HoNi2Al3 intermetallic (space group #191); GGA-PBE; atomic volume 15.8 Å^3/atom
BrKLaN (space group #160), -0.8% biaxial strain in the (11-20) plane; PET-OMat-S+D3(BJ) (machine-learned potential); atomic volume 24.7 Å^3/atom
Co2ZrSi6 (cobalt zirconium silicide) (space group #71); SevenNet-l3i5 (machine-learned potential); atomic volume 14.5 Å^3/atom
PdAuSn8 intermetallic (space group #21), +1.5% biaxial strain in the (001) plane; PET-OMat-S (machine-learned potential); atomic volume 26.1 Å^3/atom
Pb3ZrTi2O9 (space group Pmm2), +3% biaxial strain in the (010) plane; vdW-DF-C09; atomic volume 13.7 Å^3/atom
HfSnO4 (hafnium tin oxide) (space group #65), +1.6% biaxial strain in the (100) plane; DFT-LDA; atomic volume 12.3 Å^3/atom
GaIn3Se2Te2 (space group #8); DFT-LDA; atomic volume 30.4 Å^3/atom
Al5As2PSb2 (space group #44); SevenNet-l3i5 (machine-learned potential); atomic volume 25.6 Å^3/atom
HfVO4 (hafnium vanadium oxide) (space group #31); GGA-PBEsol; atomic volume 12.3 Å^3/atom
GeO4Si (space group #5); GGA-PBEsol; atomic volume 15.6 Å^3/atom
Ga5As3Sb2 (space group R3m), -1% biaxial strain in the (0001) plane; GGA-PBE; atomic volume 25.8 Å^3/atom
MnNBr (space group Cmmm), at 6 GPa; CHGNet 0.3.0 (machine-learned potential); atomic volume 14.8 Å^3/atom